Simulation summary

In$_{5}$PdCa$_{6}$ (Immm) | r2SCAN meta-GGA | shear modulus: 19.6 GPa | Young's modulus: 50.7 GPa | Poisson ratio: 0.29 | density: 4.71 g/cm³ | hydrostatic bulk modulus: 40.8 GPa | universal anisotropy index: 3.7